DFT results

BaGa2SiSe6 (P1) was studied in r²SCAN+rVV10, where its single-crystal elastic constant C44 equals 21.0 GPa, its single-crystal elastic constant C55 equals 9.1 GPa, its single-crystal elastic constant C66 equals 18.5 GPa, its single-crystal elastic constant C14 equals 5.3 GPa, its single-crystal elastic constant C15 equals -0.9 GPa and its single-crystal elastic constant C16 equals 4.7 GPa. rhombohedral Ir3InB (R-3m, No. 166) was studied in DFT (r2SCAN), where its single-crystal elastic constant C11 equals 408 GPa, its single-crystal elastic constant C12 equals 180 GPa, its single-crystal elastic constant C13 equals 118 GPa, its single-crystal elastic constant C33 equals 364 GPa, its single-crystal elastic constant C44 equals 60.2 GPa and its single-crystal elastic constant C14 equals -1.8 GPa. Within DFT (r2SCAN), triclinic RhSi3As2 (P1, No. 1) is found to have a single-crystal elastic constant C44 of 68.9 GPa, a single-crystal elastic constant C55 of 97.8 GPa, a single-crystal elastic constant C66 of 96.5 GPa, a single-crystal elastic constant C14 of 4.8 GPa, a single-crystal elastic constant C15 of 4.6 GPa and a single-crystal elastic constant C16 of -16.7 GPa. La2NSe (R-3m) was studied in DFT (r2SCAN), where its single-crystal elastic constant C11 equals 145 GPa, its single-crystal elastic constant C12 equals 66.5 GPa, its single-crystal elastic constant C13 equals 69.1 GPa, its single-crystal elastic constant C33 equals 158 GPa, its single-crystal elastic constant C44 equals 62.2 GPa and its single-crystal elastic constant C14 equals 12.1 GPa. Within DFT (r2SCAN), tetragonal Au4Zn3Al (I4/mmm, No. 139) is found to have a single-crystal elastic constant C11 of 190 GPa, a single-crystal elastic constant C12 of 84.0 GPa, a single-crystal elastic constant C13 of 135 GPa, a single-crystal elastic constant C33 of 147 GPa, a single-crystal elastic constant C44 of 53.1 GPa and a single-crystal elastic constant C66 of 6.4 GPa. Within r²SCAN+rVV10, monoclinic Sr6IrPd (C2/m, No. 12) is found to have a single-crystal elastic constant C44 of 9.1 GPa, a single-crystal elastic constant C55 of 16.4 GPa, a single-crystal elastic constant C66 of 9.0 GPa, a single-crystal elastic constant C15 of -5.1 GPa, a single-crystal elastic constant C25 of 1.4 GPa and a single-crystal elastic constant C35 of -2.5 GPa. Within DFT (r2SCAN), hexagonal HoZnIn (P6_3/mmc, No. 194) is found to have a single-crystal elastic constant C11 of 157 GPa, a single-crystal elastic constant C12 of 47.2 GPa, a single-crystal elastic constant C13 of 45.5 GPa, a single-crystal elastic constant C33 of 91.7 GPa and a single-crystal elastic constant C44 of 58.5 GPa. Within DFT (r2SCAN), tetragonal SrMgPdSn2 (P4/nmm, No. 129) is found to have a single-crystal elastic constant C11 of 97.8 GPa, a single-crystal elastic constant C12 of 24.0 GPa, a single-crystal elastic constant C13 of 48.7 GPa, a single-crystal elastic constant C33 of 94.0 GPa, a single-crystal elastic constant C44 of 30.8 GPa and a single-crystal elastic constant C66 of 24.2 GPa. Within r²SCAN+rVV10, monoclinic Nb2PtSe4S2 (C2/m, No. 12) is found to have a single-crystal elastic constant C44 of 22.3 GPa, a single-crystal elastic constant C55 of 15.9 GPa, a single-crystal elastic constant C66 of 12.2 GPa, a single-crystal elastic constant C15 of 5.0 GPa, a single-crystal elastic constant C25 of 2.3 GPa and a single-crystal elastic constant C35 of 12.9 GPa. Within DFT (r2SCAN), tetragonal AgCuPS4 (I-4, No. 82) is found to have a single-crystal elastic constant C16 of -3.5 GPa. Fe3Rh5 (Cmmm) was studied in DFT (r2SCAN), where its single-crystal elastic constant C44 equals 101 GPa, its single-crystal elastic constant C55 equals 131 GPa and its single-crystal elastic constant C66 equals 137 GPa. Within DFT (r2SCAN), monoclinic CaAg3O(PO4)3 (P2_1/m, No. 11) is found to have a single-crystal elastic constant C46 of -4.1 GPa.